{"compound": "rock-salt YN", "system": "+1.5% axial strain in the [001] direction", "method": "optB88-vdW", "remark": "without LO-TO splitting", "highest zone-center phonon frequency [cm-1]": 212}
{"compound": "VO", "space_group": "P4/nmm, no. 129", "method": "DFT-r2SCAN", "density of states within about 0.2 eV of the Fermi level [states/eV per atom]": 0.629, "mean Fermi velocity [10⁵ m/s]": 4.060}
{"compound": "FeTa5", "space_group": "P4/mmm, no. 123", "system": "+1.2% (100) biaxial strain", "method": "r2SCAN+rVV10", "net magnetic moment [μB/atom]": 0.10}
{"compound": "Al2In2NAsSb2", "space_group": "Fmm2", "method": "r2SCAN-L", "density of states within about 0.2 eV of the Fermi level [states/eV per atom]": 0.078}
{"compound": "CsRbSrSe2O8", "space_group": "R3m", "method": "DFT-HSE06", "density [g/cm³]": 4.301, "mean distance to the nearest neighbour [Å]": 1.892, "lattice constant a [Å]": 5.874, "lattice constant c [Å]": 22.94, "mean distance from Rb to its 10 nearest neighbours [Å]": 3.140, "mean distance from Cs to its 10 nearest neighbours [Å]": 3.150}
{"compound": "TiCdCu2S2Se2", "space_group": "C2, no. 5", "method": "DFT-PBEsol", "lowest optical phonon at the zone centre (negative if imaginary) [cm⁻¹]": 50.30}
{"compound": "TiBaLi2O4", "space_group": "I-42m, no. 121", "method": "DFT-PBEsol", "static dielectric constant": 11.4}
{"compound": "AcLaTl2Se2S2", "space_group": "P2/m", "method": "DFT-PBEsol", "volume [Å³/atom]": 30.5}
{"compound": "ordered Rh2Ga0.5Al0.5Sn", "space_group": "Pmmm, no. 47", "method": "MACE-MPA-0 (machine-learned potential)", "lowest optical phonon at the zone centre (negative if imaginary) [cm⁻¹]": 51.79}
{"compound": "AlNiP", "space_group": "F-43m, no. 216", "method": "DFT-PBEsol", "elastic Debye temperature [K]": 454.6}
{"compound": "AgCuLa2Ge2", "space_group": "P-6m2, no. 187", "method": "DFT-PBEsol", "volume [Å³/atom]": 22.3}
{"compound": "Al3Sc4", "space_group": "P6/mmm, no. 191", "method": "DFT-HSE06", "density of states within about 0.2 eV of the Fermi level [states/eV per atom]": 0.832}
{"compound": "NbHfSc2Ge2", "space_group": "P-4m2, no. 115", "method": "DFT-HSE06", "lowest optical phonon at the zone centre (negative if imaginary) [cm⁻¹]": 126.1}
{"compound": "Al4NP3", "space_group": "Cm, no. 8", "method": "PET-OMat-S (machine-learned potential)", "bulk modulus [GPa]": 93}
{"compound": "HgCd2Mg3Te6", "space_group": "P3m1, no. 156", "method": "r2SCAN0", "theoretical smallest direct gap [eV]": 2.197}
{"compound": "LaAuInGe2", "space_group": "I-4m2", "system": "on the lattice of LaAuAgGe2", "method": "DFT-PBEsol", "density of states within about 0.2 eV of the Fermi level [states/eV per atom]": 0.464, "Drude plasma energy (mean over directions) [eV]": 5.455, "Drude plasma energy (in the basal plane) [eV]": 4.278, "Drude plasma energy (along c) [eV]": 7.256, "resistivity times mean free path, ρλ (mean over directions) [10⁻¹⁶ Ω m²]": 12.64, "resistivity times mean free path, ρλ (in the basal plane) [10⁻¹⁶ Ω m²]": 20.82}
{"compound": "Zn4OTeS2", "space_group": "P-42m, no. 111", "method": "DFT-PBEsol", "formation energy [eV/atom]": -0.72}
{"compound": "InScSe3", "space_group": "P21/m, no. 11", "method": "DFT-r2SCAN", "volume [Å³/atom]": 28.0}
{"compound": "CuBe5", "space_group": "F-43m, no. 216", "method": "MACE-MPA-0 (machine-learned potential)", "bulk modulus [GPa]": 153}
{"compound": "ordered AuBr1.5Cl0.5", "space_group": "Pm, no. 6", "method": "BEEF-vdW", "remark": "doubtful: it relaxed to a cell whose proportions differ from the given one's by over 8%", "density of states within about 0.2 eV of the Fermi level [states/eV per atom]": 0.848}
{"compound": "ordered RbLiMg0.5Zn0.5Se2", "space_group": "C222, no. 21", "method": "DD-RSH-CAM", "theoretical band gap [eV]": 4.06}
{"compound": "ScLuYb6O2", "space_group": "Fm-3m, no. 225", "method": "DFT-PBEsol", "lowest optical phonon at the zone centre (negative if imaginary) [cm⁻¹]": 49.90}
{"compound": "PtPd3", "space_group": "P-6m2", "method": "LDA (VWN)", "density of states within about 0.2 eV of the Fermi level [states/eV per atom]": 2.081, "mean Fermi velocity [10⁵ m/s]": 2.519}
{"compound": "AlAgAu2", "space_group": "Cmmm, no. 65", "method": "DFT-PBEsol", "remark": "doubtful", "lattice constant b [Å]": 7.204}